When defect complex of an oxygen vacancy and an added sulfur atom near the a-SiO2/a-InGaZnO4 heterointerface (model 2) (1.3 Å deep in a-InGaZnO4, measured from interface 2) is calculated with DFT-HSE06 (remark: one site in one model; the passivant doesn't stay bonded at the defect; its depth differs with its charge), the net magnetic moment (spin only) in charge state +6 is 0.00 Bohr magnetons, the shortest bond length of the S atom, to O, charge state +6 is 1.519 Å and the IAO charge on the sulfur atom (q = +6) is 1.71 e.
We ran DFT-HSE06 on an N dangling bond (two Si back-bonds) carrying added H in the interface region of Si3N4 on polar Al0.25Ga0.75N (Si3N4/Al0.25Ga0.75N interface #2 (N-polar, (000-1)), 1.8 Å on the amorphous Si3N4 side) (remark: one site in one model) and found that its net magnetic moment (spin only) in charge state 0 is 0.00 Bohr magnetons.
When an N vacancy near the pseudomorphic Al0.5Ga0.5N/GaN(0001) interface (4.1 Å into Al0.5Ga0.5N from interface 2, N-face (000-1) GaN against Al0.5Ga0.5N, site bonded to 2 Al + 2 Ga) is calculated with DFT-HSE06 (remark: one site in one model), the net magnetic moment (spin only) in charge state -1 is 0.00 Bohr magnetons and the minimum Al-Ga distance across the vacancy (q = -1) is 2.72 Å.
We ran DFT-r2SCAN on an extra Ge atom in hydrogenated amorphous silicon, with 10% H (charge 0, mean over cells) (remark: a learned potential made the glass) and found that its net magnetic moment (spin) before the hop is 0.0 Bohr magnetons, its distance from Ge to its nearest atom at the start of migration is 2.07 Å and its initial-state strain energy of the glass matrix for migration is 3.01 eV.
When a missing Si atom close to the Si2N2O/Si(001) heterointerface (site with 4 bonded Si neighbours, 3.5 Å into Si from interface 2) is calculated with DFT-HSE06 (remark: one site in one model; its rebonding leaves an atom further out short of a bond), the net magnetic moment (spin only) in charge state +1 is 1 Bohr magnetons, the smallest Si-Si interatomic distance across the vacant site (charge state +1) is 2.42 Å and the highest Hirshfeld atomic spin density, on Si, q = +1 is 0.50 Bohr magnetons.
When C replacing O, plus added H, near the interface of an amorphous Al2O3 layer on amorphous InGaZnO4 (1.2 Å deep in a-InGaZnO4, measured from interface 1) is calculated with DFT-HSE06 (remark: one site in one model; its depth differs with its charge), the net magnetic moment (spin only) in charge state -1 is 0.00 Bohr magnetons.
When an N vacancy with added F near the interface of SiO2 on the polar faces of GaN (5.9 Å into the GaN from interface 2, the N face, (000-1), of GaN against SiO2) is calculated with DFT-HSE06 (remark: one site in one model), the net magnetic moment (spin only) in charge state +2 is 0.00 Bohr magnetons, the shortest bond length of the F atom, to Ga, charge state +2 is 2.171 Å and the IAO charge on the fluorine atom (q = +2) is -0.44 e.
We ran DFT-HSE06 on (V_O + S) near the interface of amorphous SiO2 with overlying monoclinic HfO2(001) (within monoclinic HfO2, 0.2 Å away from interface no. 1) (remark: one site in one model) and found that its net magnetic moment (spin only) in charge state 0 is 0.00 Bohr magnetons, its shortest bond length of the S atom, to Si, charge state 0 is 2.051 Å and its IAO charge on the sulfur atom (q = 0) is -0.46 e.
We ran DFT-HSE06 on H_i near the SiO2/Si0.75Ge0.25(001) interface, Si0.75Ge0.25 strained to Si (host a-SiO2, depth from interface 2: 0.9 Å, bonded neighbors: 1 O at q = +1, 1 Si at q = -1) (remark: one site in one model; its rebonding leaves an atom further out short of a bond) and found that its net magnetic moment (spin only) in charge state 0 is 1 Bohr magnetons, its shortest bond length of the H atom, to Si, charge state 0 is 1.476 Å, its IAO charge on the hydrogen atom (q = 0) is -0.19 e and its highest Hirshfeld atomic spin density, on Si, q = 0 is 0.46 Bohr magnetons.
When a Ga vacancy with added 2 H near the interface of Al2O3 on As-terminated In0.5Ga0.5As(001) (top interface Al2O3/In0.5Ga0.5As(001) with As termination, no. 1, 5.4 Å on the In0.5Ga0.5As side) is calculated with DFT-HSE06 (remark: one site in one model), the net magnetic moment (spin only) in charge state +1 is 0.00 Bohr magnetons.
When an O vacancy with added H near the interface of Al2SiO5 on GaN(0001) (0.8 Å into the amorphous Al2SiO5 from interface 1, the Ga face, (0001), of GaN against Al2SiO5) is calculated with DFT-HSE06 (remark: one site in one model), the net magnetic moment (spin only) in charge state +1 is 0.00 Bohr magnetons, the shortest bond length of the H atom, to Ga, charge state +1 is 1.560 Å and the IAO charge on the hydrogen atom (q = +1) is -0.12 e.
When a near-interface O vacancy complexed with 2 H atoms at o-Hf0.5Zr0.5O2(100)/a-SiO2 (5.7 Å deep in a-SiO2, measured from interface 1) is calculated with DFT-HSE06 (remark: one site in one model), the net magnetic moment (spin only) in charge state 0 is 0.00 Bohr magnetons.
We ran DFT-HSE06 on C substituting for Si close to the interface between SiO2 and 4H-SiC(11-20) (z = 2.0 Å into a-SiO2 (z = 0 at interface 2), bonding neighbors: 1 C, 3 O) (remark: one site in one model) and found that its net magnetic moment (spin only) in charge state 0 is 0.00 Bohr magnetons, its shortest bond length of the C atom, to O, charge state 0 is 1.280 Å and its IAO charge on the carbon atom (q = 0) is 0.81 e.
We ran DFT-HSE06 on an As vacancy–H complex in the interface region of Al2O3 on the In-terminated (001) surface of InAs (2.0 Å inside InAs from interface 1, the cation-terminated top InAs (001) surface capped by Al2O3) (remark: one site in one model; the passivant doesn't stay bonded at the defect; its depth differs with its charge) and found that its net magnetic moment (spin only) in charge state -2 is 0.00 Bohr magnetons, its shortest bond length of the H atom, to O, charge state -2 is 0.961 Å and its IAO charge on the hydrogen atom (q = -2) is 0.38 e.
When interstitial O near the interface of amorphous Al2O3 on amorphous InGa3Zn2O8 (1.9 Å into the amorphous InGa3Zn2O8 from interface 1, bonded to 2 Ga + 1 Zn at charge +1, bonded to 1 Ga + 1 In + 1 Zn at charge -2) is calculated with DFT-HSE06 (remark: one site in one model; the defect moves or rebonds away from this site), the net magnetic moment (spin only) in charge state -2 is 0.00 Bohr magnetons, the shortest bond length of the O atom, to Ga, charge state -2 is 1.788 Å and the IAO charge on the oxygen atom (q = -2) is -0.99 e.
We ran DFT-r2SCAN on an extra Sn atom in hydrogenated amorphous silicon carbide (SiC:H) with 42% H (defect charge 0, ensemble average over cells) (remark: the glass is a bond-switching model) and found that its net magnetic moment (spin) before the hop is 0.0 Bohr magnetons, its distance from Sn to its nearest atom at the start of migration is 1.88 Å and its initial-state strain energy of the glass matrix for migration is 4.29 eV.
We ran DFT-HSE06 on an H-decorated N vacancy near the interface of Al0.25Ga0.75N grown pseudomorphically on GaN(0001) (1.0 Å into the Al0.25Ga0.75N from interface 1, the Ga face, (0001), of GaN against Al0.25Ga0.75N) (remark: one site in one model) and found that its net magnetic moment (spin only) in charge state 0 is 0.00 Bohr magnetons, its shortest bond length of the H atom, to Ga, charge state 0 is 1.675 Å and its IAO charge on the hydrogen atom (q = 0) is -0.18 e.
We ran HSE06+D3(BJ) on a V_O–NH complex near the a-HfO2/monolayer WSe2 interface (2.0 Å deep in a-HfO2, measured from interface 1) (remark: one site in one model) and found that its net magnetic moment (spin only) in charge state 0 is 0.00 Bohr magnetons.
When a V_O carrying 2 extra H atoms near the Si4O5N2/Si(001) heterointerface (in the silicon, 0.6 Å away from interface 2) is calculated with DFT-HSE06 (remark: one site in one model), the net magnetic moment (spin only) in charge state 0 is 0.00 Bohr magnetons.
When an N vacancy near the interface of Si3N4 on polar GaN surfaces (interface 2 between GaN (N face, (000-1)) and amorphous Si3N4, 3.7 Å into the Si3N4, 3 Si nearest neighbours) is calculated with DFT-HSE06 (remark: one site in one model; the carrier is trapped on other atoms nearby), the net magnetic moment (spin only) in charge state 0 is 1 Bohr magnetons, the smallest Si-Si interatomic distance across the vacant site (charge state 0) is 2.25 Å and the highest Hirshfeld atomic spin density, on N, q = 0 is 0.65 Bohr magnetons.
We ran DFT-HSE06 on N replacing O, plus added H, near the interface of an amorphous Al2O3 layer on amorphous In3GaZn2O8 (2.4 Å deep in a-In3GaZn2O8, measured from interface 1) (remark: one site in one model; the passivant doesn't stay bonded at the defect; its depth differs with its charge) and found that its net magnetic moment (spin only) in charge state +4 is 2 Bohr magnetons and its highest Hirshfeld atomic spin density, on N, q = +4 is 1.05 Bohr magnetons.
When a Ge dangling bond (backed by two Si and one Ge) with added OH near the interface of SiO2 on relaxed Si0.5Ge0.5(001) (at a depth of 0.5 Å in the Si0.5Ge0.5 from interface 2) is calculated with DFT-HSE06 (remark: one site in one model; the passivant doesn't stay bonded at the defect; the defect moves or rebonds away from this site; its rebonding leaves an atom further out short of a bond; its depth differs with its charge), the net magnetic moment (spin only) in charge state -1 is 1 Bohr magnetons and the highest Hirshfeld atomic spin density, on Ge, q = -1 is 0.49 Bohr magnetons.
When Ge on Si's site near the interface of HfO2/SiO2 on Si(001) (0.7 Å into the amorphous SiO2 from interface 2, the first interface of SiO2 with HfO2, at a site bonded to 4 O) is calculated with DFT-HSE06 (remark: one site in one model), the net magnetic moment (spin only) in charge state 0 is 0.00 Bohr magnetons, the shortest bond length of the Ge atom, to O, charge state 0 is 1.715 Å and the IAO charge on the germanium atom (q = 0) is 1.62 e.
We ran DFT-HSE06 on interstitial O near the interface of amorphous ZrO2 on amorphous Al2O3 (0.2 Å into the amorphous Al2O3 from interface 2, bonded to 1 Al + 1 O + 2 Zr at charge 0, bonded to 2 Al + 1 Zr at charge -2) (remark: one site in one model) and found that its net magnetic moment (spin only) in charge state -1 is 1 Bohr magnetons, its shortest bond length of the O atom, to Al, charge state -1 is 1.973 Å, its IAO charge on the oxygen atom (q = -1) is -0.59 e and its highest Hirshfeld atomic spin density, on O, q = -1 is 0.53 Bohr magnetons.
We ran HSE06+D3(BJ) on a Se vacancy with added F near the interface of h-BN on monolayer WSe2 (1.6 Å into the monolayer WSe2 from interface 1) (remark: one site in one model) and found that its net magnetic moment (spin only) in charge state 0 is 1 Bohr magnetons, its shortest bond length of the F atom, to W, charge state 0 is 2.143 Å, its IAO charge on the fluorine atom (q = 0) is -0.51 e and its highest Hirshfeld atomic spin density, on W, q = 0 is 0.77 Bohr magnetons.
When one Cl atom on free-standing monolayer h-BN with a four-atom hole (one B and its three neighbours) (at the transition state for passing through) is calculated with HSE06-D3(BJ) on r²SCAN+rVV10 geometries (remark: bonds of the sheet break open), the M_tot (spin) is 1 Bohr magnetons and the calculated electronic bandgap at the Gamma point (periodic sheet, 68 atoms) is 0.35 eV.
We ran DFT-HSE06 on an O vacancy with 2 N in place of 2 O beside it near the interface of orthorhombic Hf0.5Zr0.5O2(100) on amorphous Al2O3 (0.7 Å into the amorphous Al2O3 from interface 1) (remark: one site in one model) and found that its net magnetic moment (spin only) in charge state -1 is 1 Bohr magnetons and its highest Hirshfeld atomic spin density, on Hf, q = -1 is 0.33 Bohr magnetons.
When one F atom on free-standing monolayer 1H-WS2 with one S vacancy in the upper face (at the transition state for passing through) is calculated with RPBE-D3(0) on r²SCAN+rVV10 geometries (remark: bonds of the sheet break open), the M_tot (spin) is 1 Bohr magnetons.
When Ga replacing Hf near the interface of an amorphous HfO2 layer on amorphous InGaZnO4 (within a-HfO2, 1.7 Å beyond interface 2, first shell of 6 O) is calculated with DFT-HSE06 (remark: one site in one model), the net magnetic moment (spin only) in charge state +1 is 0.00 Bohr magnetons, the shortest bond length of the Ga atom, to O, charge state +1 is 1.880 Å and the IAO charge on the gallium atom (q = +1) is 1.02 e.
We ran RPBE-D3(0) on r²SCAN+rVV10 geometries on one Cl atom + pristine monolayer graphene (free-standing) (transition-state structure for through-plane transport) (remark: bonds of the sheet break open) and found that its M_tot (spin) is 1 Bohr magnetons.
We ran DFT-HSE06 on O_i near the a-La2O3/a-SiO2 interface (depth 4.8 Å in amorphous SiO2 measured from interface 2, bonds to 1 O and 1 Si in the 0 charge state and to 2 Si in the -2 state) (remark: one site in one model; the defect moves or rebonds away from this site; its depth differs with its charge) and found that its net magnetic moment (spin only) in charge state -2 is 0.00 Bohr magnetons, its shortest bond length of the O atom, to Si, charge state -2 is 1.607 Å and its IAO charge on the oxygen atom (q = -2) is -0.94 e.
We ran DFT-HSE06 on N on O's site with added H near the interface of amorphous Al2O3 on β-Ga2O3(-201) (β-Ga2O3, 5.9 Å from interface 1) (remark: one site in one model; its depth differs with its charge) and found that its net magnetic moment (spin only) in charge state +1 is 1 Bohr magnetons and its highest Hirshfeld atomic spin density, on N, q = +1 is 0.71 Bohr magnetons.